First-principles data

Crystal  Case  Functional  Remark  Result
bare α-Al2O3(0001)  F atom (bonded to Al of the surface; F-surface Al 1.64 Å) of reacted MoF6 (split into F4Mo (on Al and O) and 2 × F (on Al)), coverage 0.73 per nm²  r2SCAN ΔSCF on r2SCAN+rVV10 geometries  not checked against measurements; other products may be lower  core-level F 1s binding-energy shift (relative to F bonded to Mo in gaseous MoF6) -3.70 eV; initial-state part of the F 1s shift (relative to F bonded to Mo in gaseous MoF6) -4.03 eV; final-state (screening) part of the F 1s shift (relative to F bonded to Mo in gaseous MoF6) 0.33 eV
hydrogen-passivated Si(100)-2×1 surface with a single H on every dimer atom  F atom (in C2HF3O2; bonded to C; one of 3 alike) of reacted CF3COOH (inserted into a surface Si-Si bond), 0.85 nm⁻² coverage  r2SCAN ΔSCF on r2SCAN+rVV10 geometries  not checked against measurements; other products may be lower  core-level F 1s binding-energy shift (relative to F bonded to C in gaseous CF3COOH) -1.86 eV; initial-state part of the F 1s shift (relative to F bonded to C in gaseous CF3COOH) -0.28 eV; final-state (screening) part of the F 1s shift (relative to F bonded to C in gaseous CF3COOH) -1.58 eV
hydroxylated monoclinic HfO2(-111), with 2.3 terminal OH and 2.3 bridging OH per nm²  F atom (bonded to Mo; F-Mo 1.83 Å; one of 2 alike) of intact adsorbed MoF6, coverage 0.76 per nm²  r2SCAN ΔSCF on r2SCAN+rVV10 geometries  not checked against measurements; partly dissociated, with a bond stretched by over 18%  core-level F 1s binding-energy shift (relative to F bonded to Mo in gaseous MoF6) -3.09 eV; initial-state part of the F 1s shift (relative to F bonded to Mo in gaseous MoF6) -1.51 eV; final-state (screening) part of the F 1s shift (relative to F bonded to Mo in gaseous MoF6) -1.58 eV
amorphous SiO$_2$ with 4.1 Si-CH$_3$ groups/nm²  F atom (in CHF2; bonded to C; one of 2 alike) of reacted CF2 (turned into CHF2 (with H from the slab, on C)), 0.69 nm⁻² coverage  PBEsol ΔSCF on r2SCAN+rVV10 geometries  not checked against measurements; one small patch, and a learned potential made the glass; other products may be lower  core-level F 1s binding-energy shift (relative to F bonded to C in gaseous CF2) -3.67 eV
diamond-cubic germanium  fluorine–aluminum complex (F$_\text{i}$–Al$_\text{Ge}$), at the measured lattice, charge 0, atom: F with 1 Al at 1.74 Å and 1 Ge at 1.90 Å, part of the defect  HSE06 ΔSCF on r2SCAN geometries  such values missed their lab check, which had only other elements; one k-point can split like atoms by about 0.3 eV  core-level F 1s binding-energy shift (relative to interstitial F at charge -1) 4.24 eV
bare Mo(110)  F atom (bonded to Mo, and to Mo of the surface; F-Mo 1.96 Å, F-surface Mo 2.23 Å; one of 2 alike) of intact adsorbed MoF6, coverage 0.89 per nm²  RPBE ΔSCF on r2SCAN+rVV10 geometries  not checked against measurements; at best metastable, as a reacted form is lower  core-level F 1s binding-energy shift (relative to F bonded to Mo in gaseous MoF6, after adding the adsorbate-free surface's work function) -3.54 eV
bare NiSi(010), in the setting Pnma, whose b is the shortest axis  F atom (bonded to Si of the surface; one of 3 alike) of reacted SF6 (split into F3S (on Ni) and 3 × F (on Si)), coverage 0.89 per nm²  PBEsol ΔSCF on r2SCAN+rVV10 geometries  not checked against measurements; the thin slab distorts; the surface is metastable, as it has a lower form; other products may be lower  core-level F 1s binding-energy shift (relative to F bonded to S in gaseous SF6, after adding the adsorbate-free surface's work function) -5.01 eV
hydroxylated monoclinic ZrO2(-111), with 4.5 bridging OH per nm²  F atom (in C2F3O2; bonded to C, and to Zr of the surface) of reacted CF3COOH (split into C2F3O2 (on Zr) and H (on O)), coverage 0.75 per nm²  r2SCAN ΔSCF on r2SCAN+rVV10 geometries  not checked against measurements; other products may be lower  core-level F 1s binding-energy shift (relative to F bonded to C in gaseous CF3COOH) -1.42 eV; initial-state part of the F 1s shift (relative to F bonded to C in gaseous CF3COOH) 0.26 eV; final-state (screening) part of the F 1s shift (relative to F bonded to C in gaseous CF3COOH) -1.68 eV
clean RuAl(110)  F atom (bonded to Ti, and to Al of the surface; one of 2 alike) of intact adsorbed TiF4, 1.00 nm⁻² coverage  r2SCAN ΔSCF on r2SCAN+rVV10 geometries  not checked against measurements  core-level F 1s binding-energy shift (relative to F bonded to Ti in gaseous TiF4, after adding the adsorbate-free surface's work function) -3.46 eV; initial-state part of the F 1s shift (relative to F bonded to Ti in gaseous TiF4, after adding the adsorbate-free surface's work function) -0.85 eV; final-state (screening) part of the F 1s shift (relative to F bonded to Ti in gaseous TiF4, after adding the adsorbate-free surface's work function) -2.61 eV
bare Co(0001)  F atom (in F5Mo; bonded to Mo, and to Co of the surface; F-Mo 2.04 Å, F-surface Co 2.02 Å; one of 2 alike) of reacted MoF6 (split into F5Mo (on Co) and F (on Co)), coverage 1.19 per nm²  PBEsol ΔSCF on r2SCAN+rVV10 geometries  not checked against measurements; other products may be lower  core-level F 1s binding-energy shift (relative to F bonded to Mo in gaseous MoF6, after adding the adsorbate-free surface's work function) -4.28 eV
clean NiAl(110)  F atom (bonded to Al and Ni of the surface; one of 2 alike) of reacted SF4 (split into S (on Al and Ni), 2 × F (on Al and Ni) and 2 × F (on Al)), 1.08 nm⁻² coverage  PBEsol ΔSCF on r2SCAN+rVV10 geometries  not checked against measurements; other products may be lower  core-level F 1s binding-energy shift (relative to F bonded to S in gaseous SF4, the mean over its unlike such atoms, after adding the adsorbate-free surface's work function) -4.84 eV
wurtzite gallium nitride  fluorine–fluorine complex (F$_\text{i}$–F$_\text{i}$), charge -2, atom: F with 5 Ga at 1.91 to 2.45 Å, 4 N at 2.42 to 2.46 Å and 1 F at 2.46 Å, part of the defect  HSE06 ΔSCF on r2SCAN geometries  such values missed their lab check, which had only other elements  core-level F 1s binding-energy shift (relative to F on N's site at charge +2) -3.95 eV
Ru(0001) with one hcp-bound O atom per four top-layer Ru atoms (2×2 periodicity)  F atom (bonded to H, and to Ru of the surface; donating an H bond to O) of intact adsorbed HF, 0.99 nm⁻² coverage  RPBE ΔSCF on r2SCAN+rVV10 geometries  not checked against measurements  core-level F 1s binding-energy shift (relative to F bonded to H in gaseous HF, after adding the adsorbate-free surface's work function) -2.93 eV
a-InGaZnO$_4$ with OH coverage of 6.9 nm⁻²  F atom (bonded to Zn and Ga of the surface) of reacted NF3 (split into FNO (with O from the slab, with no bond to the surface), F (on Ga and Zn) and F (on Ga)), 0.86 nm⁻² coverage  HSE06 ΔSCF on r2SCAN+rVV10 geometries  not checked against measurements; one small patch, and a learned potential made the glass; the surface is metastable, as it has a lower form; other products may be lower  core-level F 1s binding-energy shift (relative to F bonded to N in gaseous NF3) -5.02 eV
bixbyite indium oxide  fluorine–carbon complex (F$_\text{O}$–C$_\text{O}$), charge -1, atom: F with 4 In at 2.20 to 2.66 Å and 2 O at 2.62 to 2.73 Å, part of the defect  HSE06 ΔSCF on r2SCAN geometries  such values missed their lab check, which had only other elements  core-level F 1s binding-energy shift (relative to F on O's site at charge +1) -1.27 eV
Ir(111)-(2×2)-O (θ = 1/4, fcc sites)  F atom (in C4F5; bonded to C; F-C 1.37 Å; one of 4 alike) of reacted hexafluorobutadiene (split into F (on Ir) and C4F5 (on Ir and O)), 0.98 nm⁻² coverage  r2SCAN ΔSCF on r2SCAN+rVV10 geometries  not checked against measurements; other products may be lower  core-level F 1s binding-energy shift (relative to F bonded to C in gaseous C4F6, 1.35 Å from its heavy neighbour, after adding the adsorbate-free surface's work function) -2.86 eV; initial-state part of the F 1s shift (relative to F bonded to C in gaseous C4F6, 1.35 Å from its heavy neighbour, after adding the adsorbate-free surface's work function) -0.25 eV; final-state (screening) part of the F 1s shift (relative to F bonded to C in gaseous C4F6, 1.35 Å from its heavy neighbour, after adding the adsorbate-free surface's work function) -2.61 eV